non-crystalline In–Ga–Zn oxide with [In]:[Ga]:[Zn] = 1:2:1, O atom (neighbours Ga at 2.00 Å (which has 6 O), Zn at 2.02 Å (4 O), In at 2.19 Å (6 O), In at 2.19 Å (5 O)), defect-free, quenched sample 8, 1 eV broadening, energy scale calibrated to ZnO's measured peak | LAK with a full core hole on r²SCAN geometries (remark: not checked against measurements; a learned potential made the glass) | peak cross-section of the O K-edge absorption (1st of 3 peaks): 0.96 Mb | peak cross-section of the O K-edge absorption (2nd of 3 peaks): 0.90 Mb | peak cross-section of the O K-edge absorption (3rd of 3 peaks): 0.82 Mb
wurtzite GaN [P63mc], Li on Ga's site next to Sn on Ga's site, charge 0, spin 1/2, about C1 symmetry, nucleus: N with 3 Ga at 1.94 to 1.95 Å and 1 Li at 2.34 Å, with the most spin | r²SCAN on HSE06 geometries (remark: in a test radical the isotropic part was over 25% off the all-electron value) | isotropic ¹⁴N hyperfine coupling a: 48.7 MHz | axial ¹⁴N hyperfine coupling b (A∥ = a + 2b): 33.4 MHz
decomposition of SiHC(CH3)(NCH3)2* into SiC(CH3)(NCH3)2* and H* over Ni/Si-terminated NiSi(010) (lattice constants ordered b < a < c) | harmonic transition-state theory on rev-vdW-DF2 (remark: this method missed its lab check on barriers; the surface itself rearranges; a pose that displaces a surface atom is lower) | log10 of the backward rate constant in s⁻¹ (300 °C, per site at unit coverages): 9.1
6-layer AbACaCAbABcBAbABcB WS2, sites lettered from the bottom, anions in capitals | rev-vdW-DF2 (remark: not checked against measurements) | lattice constant (fixed at the lone layer's): 3.170 Å | electrostatic potential step (vacuum above minus below): -61.1 mV | out-of-plane 2D polarization (positive upward): -0.541 pC/m
amorphous In-Ga-Zn oxide (In:Ga:Zn = 5:1:6), Zn atom (neighbours O at 1.95, 1.98 and 1.99 Å; H at 1.74 Å; nearest metal Zn at 2.75 Å; 1.74 Å from the defect) at an O vacancy holding one H (charge +1; as H on metal; the missing O was bonded to 3 In and 1 Zn; nearest metals Zn at 2.0 Å, In at 2.3 Å, In at 2.4 Å, In at 2.8 Å and In at 2.8 Å) | HSE06 on r²SCAN geometries (remark: such values missed their lab check; a learned potential made the glass) | quadrupole coupling C_Q of ⁶⁷Zn: -18.6 MHz | field-gradient asymmetry η: 0.87
Si2N2O [Cmc21], Bi on Si's site, charge -2, spin 1/2, about C1 symmetry, nucleus: N with 2 Si at 1.67 to 1.68 Å and 1 Bi at 2.24 Å, 2.24 Å from the atom with the most spin | HSE06 (remark: this charge is never the stable one) | isotropic ¹⁴N hyperfine coupling a: 8.35 MHz | axial ¹⁴N hyperfine coupling b (A∥ = a + 2b): 1.69 MHz | quadrupole coupling eQVzz/h of ¹⁴N: -2.29 MHz | field-gradient asymmetry η: 0.39 | net spin on the atom (in its Voronoi cell): 0.040 electrons | net s spin on the atom (in its PAW sphere): 0.003 electrons
diamond (carbon), defect pair of interstitial carbon and interstitial carbon (C_{i}–C_{i}), charge -1, C1 symmetry | r2SCAN | bond length C-C (the shortest at the defect): 1.280 Å | bond length C-C (the 2nd shortest at the defect): 1.352 Å | net spin moment: 1 μB
single Co adatom on Cu(111) with Ga in a quarter of its top layer | transition-state theory on r²SCAN+rVV10 (remark: not checked against measurements; the added element's arrangement is assumed) | rate per path of hopping in the easiest direction (25 °C): 8.6e+08 s⁻¹ | rate per path of hopping in the easiest direction (100 °C): 4.1e+09 s⁻¹ | rate per path of hopping in the easiest direction (250 °C): 2.4e+10 s⁻¹ | rate per path of hopping in the easiest direction (400 °C): 6.5e+10 s⁻¹
gaseous Ti(OMe)4(SMe2), name: (dimethyl sulfide)tetramethoxotitanium | binary-encounter-Bethe (BEB) theory on Hartree-Fock orbitals with an ωB97M-V threshold (remark: not checked against measurements) | peak total electron-impact ionization cross section: 29.5 Å² | electron energy at the peak of the ionization cross section: 82 eV
gas-phase dissociation Co(CO)2(NO)(py)⁻ (in loosely held pieces) → Co(CO)2(py)⁻ + NO, py: pyridine | ωB97M-V//ωB97X-D3(BJ) (remark: not checked against measurements; spin-contaminated; a ground state's spin is unsure) | dissociation energy at 0 K: 2.00 eV
non-crystalline In–Ga–Zn oxide with [In]:[Ga]:[Zn] = 3:1:1, O atom (bonded to 3 In; 2.59 Å from the defect) at interstitial H (charge +1; as a hydroxyl; nearest metals In at 2.5 Å, Ga at 2.6 Å, In at 2.7 Å, In at 2.7 Å and In at 2.7 Å) | LAK on r²SCAN geometries (remark: such values missed their lab check; a learned potential made the glass) | quadrupole coupling C_Q of ¹⁷O: 6.09 MHz
hexagonal lanthana [P-3m1], defect pair of a germanium atom occupying a lanthanum lattice site and a nitrogen atom occupying an oxygen lattice site (GeLa–NO), charge +1, spin 1/2, on the O site with 4 La at a mean 2.39 Å, about C1 symmetry, nucleus: La with 6 O at 2.33 to 2.64 Å and 1 N at 3.26 Å, 3.26 Å from the atom with the most spin | HSE06 (remark: this charge is never the stable one) | net spin on the atom (in its Voronoi cell): 0.000 electrons | net d spin on the atom (in its PAW sphere): -0.001 electrons
AlI3* → AlI2* + I* on NiAl(110) (Al/Ni-terminated) with 2.4 nm⁻² of preadsorbed acetylacetonate, 1.64 nm² cell, acac: acetylacetonate | harmonic transition-state theory on RPBE//rev-vdW-DF2 (remark: it may split as it lands; the saddle has no imaginary mode on a rigid slab; DFT didn't follow the whole path; may be too fast, as any rise to the separated fragments isn't counted; the reactant is unbound in this method, so this means little) | log10 of the forward rate constant in s⁻¹ (200 °C): 11.9 | log10 of the forward rate constant in s⁻¹ (300 °C): 11.9 | log10 of the forward rate constant in s⁻¹ (400 °C): 12.0
4H-silicon carbide, defect pair of a sulfur atom occupying a carbon lattice site and a sulfur atom occupying a carbon lattice site (SC–SC), 4H polytype, charge 0, on the C site with 4 Si at 1.89 Å and the C site with 4 Si at 1.88 to 1.90 Å, atom: S with 4 Si at 2.17 to 2.54 Å, part of the defect | r2SCAN | Bader charge of S (ground state): -1.52 e
pristine Pd(111), Cl atom (in Cl3Ti; bonded to Ti, and to Pd of the surface; one of 3 alike) of the adsorbed product of the step TiCl4 → TiCl3* + Cl*, coverage 0.95 per nm² | PBEsol ΔSCF on r²SCAN+rVV10 geometries (remark: its lab check passed, but had no case like this; the product may have lower forms) | core-level Cl 2p3/2 binding energy (from the Fermi level, calibrated to one measured line): 198.17 eV
corundum (aluminum oxide), interstitial vanadium diffusion, path: the lowest for long-range travel along one line, charge +2 | r2SCAN (remark: not checked against measurements) | migration barrier: 3.45 eV | migration volume (positive if pressure raises the barrier): 7.3 Å³
single O vacancy near where HfO2 meets the Ga-terminated (001) face of GaAs, 3.5 Å into the amorphous HfO2 from interface 2, the lower cation-terminated (001) face of GaAs against HfO2, at a site bonded to 2 Hf | TASK (remark: one site in one model; includes a wider rearrangement of the stack; the defect moves or rebonds away from this site; a lower structure may be missing; the same calculation in HSE06 missed its lab check) | effective correlation energy U (charge +1): -0.55 eV
substrate-free HfO2 film 6 cation layers thick, cut parallel to the (-111) plane of the monoclinic P21/c crystal, 2×1 cell, bare, doped with 2 La for Hf and 1 O vacancy per 87 Å² cell, dopants in the second cation layer | one-shot HSE06 on r²SCAN+rVV10 orbitals and geometries (remark: not checked against measurements) | solution energy (taking up hexagonal La2O3 and giving off monoclinic HfO2): 1.003 eV per La
SiH3Cl* dissociation to SiH2Cl* + H* on the (10-12) face of Si-terminated NbSi2 carrying 7.8 CH3 per nm², 1.53 nm² cell | RPBE//rev-vdW-DF2 (remark: the surface itself rearranges; the layer rearranges into a higher form than its reference, and a lower one may exist; may include a further rebuilding of the surface; the reactant is unbound in this method, so this means little) | activation barrier from the adsorbed reactant: 0.05 eV
reaction Co(EtCp)2* + O* → Co(EtCp)* + cyclo[C(CH2CH3)(O)CHCHCHCH]* on Co(0001) | optB88-vdW//rev-vdW-DF2 (remark: this method puts whole depositions too far uphill) | reaction energy (each species adsorbed separately): -0.21 eV
titanium disilicide (TiSi2) [Cmcm], gallium atom occupying a titanium lattice site (GaTi), rich limits set by the pure elements or spontaneous vacancies, ignoring other compounds | optB86b-vdW on r²SCAN geometries (remark: not checked against measurements) | solution energy (Ti-rich, Ga from bulk Ga): 4.51 eV | solution energy (Si-rich, Ga from bulk Ga): 2.81 eV
TiN(111), with a full layer of NH in the places of the next N, Ta atom (in C8H24N4Ta; bonded to 4 N, and to N of the surface) of the adsorbed product of the step N-H* + Ta(NMe2)5 → N-Ta(NMe2)4* + HNMe2, coverage 1.08 per nm² | RPBE ΔSCF on r²SCAN+rVV10 geometries (remark: its lab check passed, but had no case like this; an idealized termination; its calibration, in a metal, may not carry over; the product may have lower forms; less sure for a transition metal in a compound) | core-level Ta 4f7/2 binding energy (from the Fermi level, calibrated to one measured line): 24.60 eV
hydroxylated α-cristobalite SiO2(101) (single silanols, 4.9 OH/nm²), band of the Hf-N stretch of N bonded to two C and Hf (mixed with the rock of CH3 bonded to N; symmetric N-C stretch of CH3 bonded to N; the higher in wavenumber of 2 such; one mode per cell) at the reacting site after the step O-H* + HfCp(NMe2)3 → O-Hf(C5H5)(NMe2)2* + HNMe2, 1.6 nm² cell | PBEsol (remark: such values missed their lab check in r2SCAN+rVV10; the product may have lower forms) | harmonic wavenumber: 528 cm-1
single Ir atom adsorbed at the B step edge (triangular microfacet) of Re(0001) | PBEsol (remark: the same calculation in r2SCAN+rVV10 missed its lab check on barriers) | hopping barrier on the upper terrace: 0.645 eV | hopping barrier along the step's foot: 0.830 eV | barrier for descending the step by a hop, from its upper edge: 0.507 eV | Ehrlich-Schwoebel barrier by a hop (descent saddle less terrace saddle): -0.006 eV | barrier for descending the step by exchange, from its upper edge: 0.556 eV | Ehrlich-Schwoebel barrier by exchange (descent saddle less terrace saddle): 0.044 eV
H/Si(100)-(2×1) with H-Si-Si-H dimers, etch step (*Si)2(*SiH)SiH + HCl(g) → (*Si)2SiHCl + *SiH2 (HCl breaking the Si-Si dimer bond; biaxially strained by +2%), 1.23 nm² cell | transition-state theory on HSE06-D3(BJ)//r²SCAN+rVV10 with a ωB97M-V cluster correction (remark: r2SCAN+rVV10 missed its lab check on barriers) | log10 of the rate constant of crossing the barrier in s⁻¹ (from the adsorbed state, 25 °C): -13.9 | log10 of the rate constant of crossing the barrier in s⁻¹ (from the adsorbed state, 250 °C): -2.8
wurtzite aluminum nitride, defect pair of a scandium atom occupying an aluminum lattice site and a nitrogen vacancy (ScAl–VN), charge -1, spin 1, about Cs symmetry, nucleus: Al with 4 N at 1.89 to 1.90 Å, 4.84 Å from the atom with the most spin | HSE06 | quadrupole coupling eQVzz/h of ²⁷Al: 1.75 MHz | field-gradient asymmetry η: 0.04 | net spin on the atom (in its Voronoi cell): 0.008 electrons | net s spin on the atom (in its PAW sphere): 0.002 electrons | net p spin on the atom (in its PAW sphere): 0.003 electrons | net d spin on the atom (in its PAW sphere): 0.001 electrons
bare β-Si3N4(0001), C atom (bonded to H and 2 C, and to Si of the surface) of intact adsorbed Pt(MeCp)Me3, coverage 0.67 per nm² | r²SCAN+rVV10 (remark: the surface is metastable, as it has a lower form; partly dissociated, with a bond stretched by over 18%; at best metastable, as a reacted form is lower) | bond length C-H: 1.10 Å | bond length C-C: 1.49 Å | bond length C-Si (to the surface): 1.89 Å | height above the adsorbate-free surface's top heavy atom: 1.4 Å
hydroxylated m-ZrO2(-111) slab with 4.5 bridge-bonded OH per nm² of surface, C atom (bonded to 2 H and 2 C; one of 2 alike) of intact adsorbed tricarbonyl(1,3-cyclohexadiene)ruthenium, coverage 0.75 per nm² | r²SCAN+rVV10 | shortest bond length C-H: 1.09 Å | longest bond length C-H: 1.10 Å | shortest bond length C-C: 1.51 Å | longest bond length C-C: 1.54 Å | height above the adsorbate-free surface's top heavy atom: 4.8 Å
non-crystalline In–Ga–Zn oxide with [In]:[Ga]:[Zn] = 2:1:2, H atom (of a hydroxyl; nearest O at 0.970 and 2.46 Å; its O has Zn at 2.07 Å (which has 4 O), In at 2.27 Å (6 O), In at 2.37 Å (6 O)) at interstitial H (charge +1; as a hydroxyl; nearest metals Zn at 2.4 Å, In at 2.7 Å, In at 2.7 Å, In at 2.8 Å and Zn at 2.9 Å) | r2SCAN (remark: such values missed their lab check, which had only other elements; a learned potential made the glass) | quadrupole coupling C_Q of ²H: 0.293 MHz | field-gradient asymmetry η: 0.02
the transition state of the gas-phase oxidative addition Mo(C6H6)(CO)2 + CH3CH2I → Mo(C2H5)(C6H6)I(CO)2, singlet path | ωB97X-D3(BJ) | C-I distance (breaking bond): 2.51 Å | C-I Mayer bond order (breaking bond): 0.59 | Mo-C distance (forming bond): 2.82 Å | Mo-C Mayer bond order (forming bond): 0.30 | Mo-I distance (forming bond): 2.80 Å | Mo-I Mayer bond order (forming bond): 0.62
H/Ge(100)-(2×1) (1 ML, one H per dimer atom), F atom (bonded to Ge of the surface; F-surface Ge 1.79 Å) of reacted XeF2 (split into Xe (with no bond to the surface) and 2 × F (on Ge)), coverage 0.78 per nm² | r²SCAN ΔSCF on r²SCAN+rVV10 geometries (remark: its lab check passed, but had no case like this; other products may be lower) | core-level F 1s binding energy (from the vacuum level of the adsorbate-free surface, calibrated to one measured line): 689.17 eV
the aqueous cleavage of the In-O bond of In(OH)2(H2O)-OSn(OH)3 (a cluster model of an oxide of In, Ga, Zn or Sn, such as IGZO or ITO) by H2O2 (keeping its O-O bond), 3 further explicit waters, etchant at 1 mol/L, a path on which the metal first binds the new group | B3LYP-D4/C-PCM (remark: this method missed its lab check; the metal has fewer neighbors than in many solids, so may react far more easily than its film; the metal may hold too few waters; ωB97M-V's barriers on metals are below measured ones; forms with a further bridge, which can be much lower, were left out) | Gibbs energy rise at 25 °C (between the two points that set ωB97M-V's barrier): 59.0 kJ/mol